Calculated properties

We ran PBE on cubic La2MnFeO6 (space group No. 225) and found that its formation enthalpy is -2.45 eV atom⁻¹.